Calculated properties

- CuHgSCl (Pmma), (001) surface, ending in Cl over Cu2Hg, from the bulk band edges: r2SCAN+rVV10 E_vac − E_CBM 4.64 eV
- Ag₂CaF₆ (011) (#2), terminated by F over 2 F, from the bulk band edges: HSE06 hybrid DFT E_vac − E_CBM 6.30 eV
- Mg3ZnO4 (R-3m), (01-15) surface, ending in half a plane of Zn over O, from the bulk band edges: HSE06 hybrid DFT E_vac − E_CBM 0.79 eV
- barium hexatitanate (111) (#2), terminated by O over 2 O and Ti, from the bulk band edges: HSE06 hybrid DFT E_vac − E_CBM 3.53 eV
- CsCl-type cesium iodide (100), terminated by half a layer of Cs over I, from the bulk band edges: r2SCAN+rVV10 E_vac − E_CBM -0.81 eV; vs measured: CsI (Pm-3m): electron affinity = 0.1 eV
- ErO₈P₂Rb₃ (10-10) (#164), terminated by Rb (out of RbPO) over O, PO (out of RbPO) and 2 O, from the bulk band edges: r2SCAN meta-GGA (remark: 4f levels left out) E_vac − E_CBM -0.66 eV
- WMoSe4 (P-6m2), (0001) surface, ending in Se over W, from the bulk band edges: HSE06 hybrid DFT E_vac − E_CBM 3.84 eV
- Se₅SnSr₄ (110) (#79), terminated by SnSe over SrSe, from the bulk band edges: r2SCAN+rVV10 E_vac − E_CBM 3.17 eV